DFT results

Task: estimate the PW91 result for Ni3CdGe4Se8 (Pm).
Answer: density of electronic states g(E) within roughly 0.4 eV on either side of the Fermi level 0.579 states/eV per atom

Task: estimate the r²SCAN result for B8 Fe3 Os1 (Amm2).
Answer: density of electronic states g(E) within roughly 0.4 eV on either side of the Fermi level 0.306 states/eV per atom

Task: estimate the PBE result for Mn4GeS8 (F-43m).
Answer: density of electronic states g(E) within roughly 0.4 eV on either side of the Fermi level 0.365 states/eV per atom, spin polarization near EF 24.65 % and maximum atom-resolved spin moment 0.973 μ_B

Q: What does PBE give for Hf1 Mo1 Si4 (Cmme) (remark: doubtful)?
A: The density of electronic states g(E) within roughly 0.4 eV on either side of the Fermi level is 0.307 states/eV per atom.

Task: estimate the PBEsol result for Ga3 Te4 (Fd3̄m).
Answer: density of electronic states g(E) within roughly 0.4 eV on either side of the Fermi level 0.305 states/eV per atom, Hill shear modulus 10.65 GPa, aggregate Young's modulus Y (VRH) 29.78 GPa, C11 53.22 GPa, C12 46.79 GPa and C44 22.32 GPa

Q: What does rev-vdW-DF2 give for Au2 In1 Sb3 (P3m1)?
A: The density of electronic states g(E) within roughly 0.4 eV on either side of the Fermi level is 0.415 states/eV per atom.

Task: estimate the r2SCAN+rVV10 result for As3 B2 Sb1 (P6̄m2).
Answer: density of electronic states g(E) within roughly 0.4 eV on either side of the Fermi level 0.157 states/eV per atom

Q: What does MS2 give for Sc5Sn3 (P63/mcm)?
A: The density of electronic states g(E) within roughly 0.4 eV on either side of the Fermi level is 0.665 states/eV per atom.

Task: estimate the PBEsol result for pyrite-type SiP₂ (Pa3̄).
Answer: density of electronic states g(E) within roughly 0.4 eV on either side of the Fermi level 0.135 states/eV per atom

Task: estimate the LAK result for Hf2 Ni3 Si4 (Cmce).
Answer: density of electronic states g(E) within roughly 0.4 eV on either side of the Fermi level 0.357 states/eV per atom

Q: What does PBE give for B4 Mn1 Mo1 (Pmmm)?
A: The density of electronic states g(E) within roughly 0.4 eV on either side of the Fermi level is 0.443 states/eV per atom and the maximum atom-resolved spin moment is 2.225 μ_B.

Task: estimate the r2SCAN+rVV10 result for xifengite (Fe₅Si₃) (+2% isotropic strain within the (0001) plane).
Answer: density of electronic states g(E) within roughly 0.4 eV on either side of the Fermi level 0.700 states/eV per atom, spin polarization near EF -60.84 % and maximum atom-resolved spin moment 2.323 μ_B
Experiment gives unstrained Fe5Si3 (D8_8 (Mn5Si3 type), P63/mcm) an ordered moment of 1.55 μB (for Fe, 0 K, 6g site).

Task: estimate the PBEsol result for Al1 C3 Ta1 Zr1 (C2).
Answer: density of electronic states g(E) within roughly 0.4 eV on either side of the Fermi level 0.186 states/eV per atom

Q: What does rev-vdW-DF2 give for C3 Ge3 Si4 Sn2 (P3m1) (at a pressure of 1 GPa)?
A: The density of electronic states g(E) within roughly 0.4 eV on either side of the Fermi level is 0.267 states/eV per atom.

Task: estimate the vdW-DF-C09 result for C5 Pb1 Si5 Sn1 (P3m1).
Answer: density of electronic states g(E) within roughly 0.4 eV on either side of the Fermi level 0.129 states/eV per atom

Task: estimate the r2SCAN+D3(BJ) result for As3 B2 In1 (P6̄m2).
Answer: density of electronic states g(E) within roughly 0.4 eV on either side of the Fermi level 0.275 states/eV per atom

Task: estimate the rev-vdW-DF2 result for PtSb2 (Pa-3) (on the lattice of PtBi2).
Answer: density of electronic states g(E) within roughly 0.4 eV on either side of the Fermi level 0.330 states/eV per atom

Q: What does LDA give for Fe2 Mn1 Ni5 Pd4 (Pmm2)?
A: The density of electronic states g(E) within roughly 0.4 eV on either side of the Fermi level is 1.001 states/eV per atom, the spin polarization near EF is -34.88 % and the maximum atom-resolved spin moment is 3.346 μ_B.

Task: estimate the r²SCAN result for Bi2 Ge3 Se3 Te3 (C2/m).
Answer: density of electronic states g(E) within roughly 0.4 eV on either side of the Fermi level 0.192 states/eV per atom

Q: What does PBEsol give for As5 C1 Zr6 (C2/m) (remark: doubtful)?
A: The density of electronic states g(E) within roughly 0.4 eV on either side of the Fermi level is 0.350 states/eV per atom.

Task: estimate the PBEsol result for ZrCo6Ge3Si3 (P-6m2) (+2% biaxial strain in the (0001) plane) (remark: doubtful: the average over energy may be far from the value at the Fermi level itself, and can even change the other way).
Answer: density of electronic states g(E) within roughly 0.4 eV on either side of the Fermi level 0.692 states/eV per atom

Task: estimate the LDA result for B5 N8 Sb3 (Pmm2) (at a pressure of 1 GPa).
Answer: density of electronic states g(E) within roughly 0.4 eV on either side of the Fermi level 0.314 states/eV per atom

Task: estimate the PBE result for Al1 C2 W3 (P6₃/mmc) (+1.5% isotropic strain within the (0001) plane).
Answer: density of electronic states g(E) within roughly 0.4 eV on either side of the Fermi level 0.601 states/eV per atom

Task: estimate the r²SCAN result for Pu2C3-type Y₂C₃ (+2.25% isotropic strain within the (001) plane).
Answer: density of electronic states g(E) within roughly 0.4 eV on either side of the Fermi level 0.336 states/eV per atom, ΔE vs. the undeformed cell 11.68 meV per atom and ⟨σ∥⟩ (tension positive) 5.755 GPa